Calculated properties

formula & case & method & remark & molecular adsorption energy (negative if bound) [eV] \\
\hline
methylated a-SiO2 (SiOCH model) with 2.8 Si-CH3 and 1.4 OH per nm² & tricarbonyl(trimethylenemethane)ruthenium adsorbed on a full inhibitor layer of butyltrihydroxysilane (bound by Si(nBu)(OH)3 → SiC4H11O3* + H*; 2.8 per nm²), 1.45 nm² surface unit cell & ωB97M-V//r2SCAN+rVV10 & not checked against measurements; one patch of a glass that a learned potential made; the slab may have a lower form & -0.68 \\